Calculated properties

An inhibitor layer of tris(dimethylamino)(methyl)silane (bound by SiMe(NMe2)3 + H* → SiC5H15N2* + C2H7N) on a-HfO2 with a surface OH coverage of 6.7 per nm² (in-plane cell area 1.19 nm²) was studied in optB88-vdW//r2SCAN+rVV10 (remark: r2SCAN+rVV10 missed its lab check on layers' densities and losses; one patch of a glass that a learned potential made; this layer may not form), where its differential reaction energy per molecule between coverages of 0 and 0.8 nm⁻² equals -1.47 eV, its differential reaction energy per molecule between coverages of 0.8 and 1.7 nm⁻² equals -1.59 eV and its differential reaction energy per molecule between coverages of 1.7 and 2.5 nm⁻² equals -0.54 eV.